DFT results

When SiHMe3 adsorbed on TiN(111), with a full layer of NH in the places of the next N (coverage 1.08 per nm², intact) is calculated with r2SCAN+rVV10 (remark: an idealized termination), the Bader net charge on the adsorbed molecule or its fragments is 0.00 e and the change in work function on adsorption (ΔΦ) is 0.31 eV.